{"compound": "Pb2NaKF6", "space_group": "P21/c, no. 14", "method": "r²SCAN", "VB1–VB2 splitting [eV]": 0.00}